compound	space group	case	theory	result
K₂FePuO₆	Fm-3m, No. 225	-	r2SCAN+U	ΔE_hull 33 meV per atom; ρ_calc 6.01 g cm⁻³
Cs₂PdSeS	Imm2, No. 44	-	r2SCAN+rVV10	atomic volume 30.1 Å3/atom
Zr₂NiPdAg₂In₂	P-4m2, No. 115	-	r2SCAN	average Zr Bader charge 1.56 e; average Ni Bader charge -0.84 e; average Pd Bader charge -1.10 e; average Ag Bader charge -0.69 e; average In Bader charge 0.10 e
Ca₂ZnMoO₆	R3, No. 146	-	r2SCAN	heat of formation -2.57 eV per atom
C₄H₁₄N₂O₁₀Te₂V₂	P-1, No. 2	-	r2SCAN+U+rVV10	shear modulus 11.7 GPa; Young's modulus 30.6 GPa; Poisson's ratio (μ) 0.31; ρ_calc 3.07 g cm⁻³; bulk modulus under hydrostatic loading 23.9 GPa; AU 2.5
BeAl2O4	Pnma	-	r2SCAN	electron effective mass 0.44 m₀
CuAu₅In₂	Pbam, No. 55	-	r2SCAN	copper 3d density of states at the Fermi energy per eV per copper atom 0.10; gold 5d density of states at the Fermi energy per eV per gold atom 0.081; indium 5s density of states at the Fermi energy per eV per indium atom 0.11; indium 5p density of states at the Fermi energy per eV per indium atom 0.37
Pd₇SnSb₂	I4/mmm, No. 139	-	r2SCAN	Fermi-level density of states g(EF) in the presence of SOC 0.27 per eV per atom
Al₃CrO₆	Pc, No. 7	-	r2SCAN+U	separation of the two highest valence bands in the VBM spin channel 0.00 eV
Ga₂P₃O₉F₃	P6₃/m, No. 176	-	r2SCAN	average QTAIM atomic volume of Ga 6.8 Å3; average QTAIM atomic volume of P 2.7 Å3; average QTAIM atomic volume of O 15.4 Å3; average QTAIM atomic volume of F 15.5 Å3
La6As2P3Te	C2/m	-	r2SCAN+rVV10	lanthanum 5d density of states at the Fermi energy per eV per lanthanum atom 0.32; lanthanum 4f density of states at the Fermi energy per eV per lanthanum atom 0.036; arsenic 4s density of states at the Fermi energy per eV per arsenic atom 0.001; arsenic 4p density of states at the Fermi energy per eV per arsenic atom 0.059; phosphorus 3p density of states at the Fermi energy per eV per phosphorus atom 0.048; tellurium 5s density of states at the Fermi energy per eV per tellurium atom 0.001
WMo₃Fe₈	R3m, No. 160	-	r2SCAN	plasma frequency ωp 3.75 eV; vF,rms 2.58 ×10⁵ m/s; resistivity–mean free path product (ρλ) 9.90 ×10⁻¹⁶ Ω m²; minimum unscreened plasma frequency 3.59 eV; ωp,max 3.83 eV; best-axis ρλ 9.53 ×10⁻¹⁶ Ω m²
KZn(BH₄)₃	R3, No. 146	-	r2SCAN	ab-plane effective electron mass 1.2 m₀; electron effective mass along c 0.90 m₀
HfZr₂Pt₄Sb₄	I-42m, No. 121	-	r2SCAN	shear modulus 53.2 GPa; Young's modulus 140 GPa; Poisson's ratio (μ) 0.31; ρ_calc 10.6 g cm⁻³; bulk modulus under hydrostatic loading 125 GPa; AU 0.15
NiRu₂B₂	P4/mbm, No. 127	99Ru Mössbauer spectrum	r2SCAN	Ru IS vs. Ru metal -0.34 mm/s; nuclear quadrupole coupling constant of ruthenium 0.19 mm/s; principal EFG component Vzz at the Ru site 2.49 ×10²¹ V/m²; ruthenium electric field gradient (EFG) asymmetry parameter 1
Hg2UF6	P-31m	-	r2SCAN+rVV10	calculated Eg^SOC 0.00 eV